Computed values

* NbTi3O8 (space group P2/m): MACE-MPA-0 (machine-learned potential) energy per atom referenced to the C2/m structure -3.96 meV/atom
* SnSi2 (space group I4/mmm): GFN1-xTB (tight binding) energy per atom referenced to the C2/m structure 145.2 meV/atom
* WP2 (space group Pa-3): MACE-MPA-0 (machine-learned potential) energy per atom referenced to the C2/m structure 581.8 meV/atom
* MgAg2 (space group C2/c): PET-OMAD-S (machine-learned potential) energy per atom referenced to the C2/m structure -61.91 meV/atom